DFT results

Pb (space group Im-3m) / DFT-PBEsol (remark: doubtful: the cell is unstable against strain in DFT) / C11 30.88 GPa / C12 54.00 GPa / C44 20.64 GPa
AgGaSn (space group No. 107) / PET-OMat-S (machine-learned potential) / C11 66.38 GPa / C12 44.28 GPa / C13 45.71 GPa / C33 66.09 GPa / C44 -0.16 GPa
AuSb2 (space group No. 225), with the lattice vectors of AuGa2 / CHGNet 0.3.0 (machine-learned potential) / C11 237.3 GPa / C12 190.5 GPa / C44 -0.40 GPa
Bi2Ga3InN6 (space group No. 157) / PET-OMat-S (machine-learned potential) / C11 186.9 GPa / C12 66.82 GPa / C13 69.31 GPa / C33 179.9 GPa / C44 -9.19 GPa
Mo2PdRu (space group No. 123) / PET-OMat-S (machine-learned potential) / C11 180.6 GPa / C12 324.8 GPa / C13 115.3 GPa / C33 300.0 GPa / C44 79.96 GPa / maximum phonon frequency at Γ (simulation cell) 237.8 1/cm
CdPbTe2 (space group No. 160) / SevenNet-l3i5 (machine-learned potential) / C11 34.71 GPa / C12 22.17 GPa / C13 21.13 GPa / C33 43.95 GPa / C44 0.21 GPa
delafossite CuInO2 (space group R-3m) / AM05 / C11 167.5 GPa / C12 72.98 GPa / C13 102.9 GPa / C33 320.6 GPa
HfNb2O8Zr (space group No. 89) / SevenNet-l3i5 (machine-learned potential) / C11 228.9 GPa / C12 192.8 GPa / C13 128.4 GPa / C33 337.2 GPa / C44 -46.66 GPa
CaCd2O4Pb (space group No. 123) / MACE-MPA-0 (machine-learned potential) / C11 204.9 GPa / C12 128.2 GPa / C13 12.22 GPa / C33 114.8 GPa / C44 -11.33 GPa
Ga2O2Se (space group No. 139) / DFT (LDA) (remark: doubtful: the cell is unstable against strain in DFT) / C11 194.6 GPa / C12 172.7 GPa / C13 47.61 GPa / C33 144.3 GPa / C44 -69.56 GPa
MoN2O2Y2 (space group No. 187) / MACE-MPA-0 (machine-learned potential) / C11 187.3 GPa / C12 170.1 GPa / C13 6.09 GPa / C33 222.3 GPa / C44 -185.0 GPa
Pt2AuSn (space group Fm-3m) / SevenNet-l3i5 (machine-learned potential) / C11 156.6 GPa / C12 184.1 GPa / C44 37.36 GPa